DFT results

V_O near the a-Al2O3/a-InGaZn4O7 interface, 0.4 Å from interface 2 on the amorphous Al2O3 side
functional: HISS
remark: one site in one model; shallow levels aren't counted; a nearby site is lower; a lower state of another sort isn't counted; includes a wider rearrangement of the stack; a lower structure may be missing
thermodynamically stable charge state for all Fermi levels in the gap of amorphous InGaZn4O7: 2 e

V_O near the a-HfO2/a-InGaZn4O7 interface, d = 3.7 Å from interface 1 into a-HfO2, local coordination 3 × Hf
functional: TASK
remark: one site in one model; shallow levels aren't counted; the defect moves or rebonds away from this site; a lower structure may be missing
thermodynamically stable charge state for all Fermi levels in the gap of amorphous InGaZn4O7: 2 e